First-principles data

DFT (r2SCAN) predicts that an extra Nb atom in amorphous InGaZnO4 (charge +5, mean over cells' lowest sites) (remark: this method missed its lab check; a learned potential made the glass) has a nearest-neighbor distance of Nb of 1.84 Å.